* tetragonal tungsten silicide [I4/mmm], Ir diffusion via vacancies, begun from Ir on an Si site and an Si vacancy, lowest pair configuration with Ir relocated to an W site: RPBE on r2SCAN geometries (remark: not checked against measurements; may not be converged with the cell's size; the host rearranges differently round the pair and the lone vacancy) solute-vacancy binding energy (positive if they attract) 0.66 eV
* tetragonal copper dialuminide [I4/mcm], Cd diffusion via vacancies, substitutional on the Al site, paired with V_Al: optB86b-vdW on r2SCAN geometries (remark: not checked against measurements) solute-vacancy binding energy (positive if they attract) 0.44 eV
* hexagonal niobium(III) nitride [P-6m2], Pd diffusion via vacancies, substitutional on the Nb site, paired with V_Nb: optB86b-vdW on r2SCAN geometries (remark: not checked against measurements) solute-vacancy binding energy (positive if they attract) 0.16 eV
* tetragonal iridium(IV) oxide [P42/mnm], Ge diffusion via vacancies, substitutional on the Ir site, paired with V_Ir: DFT (r2SCAN) (remark: not checked against measurements) solute-vacancy binding energy (positive if they attract) 0.00 eV